Simulation summary

When Pd7GaAs2 (I4/mmm) is calculated with DFT (r2SCAN), the 4d-projected local density of states at the Fermi level per eV per palladium atom is 0.21, the 4s-projected local density of states at the Fermi level per eV per gallium atom is 0.093, the 4p-projected local density of states at the Fermi level per eV per gallium atom is 0.17, the 4s-projected local density of states at the Fermi level per eV per arsenic atom is 0.044 and the 4p-projected local density of states at the Fermi level per eV per arsenic atom is 0.40.

We ran r²SCAN+U on Li4PbMnO6 (C2) and found that its shortest Mn–O bond length is 1.92 Å, its shortest Li–O bond length is 1.97 Å and its shortest Pb–O bond length is 2.16 Å.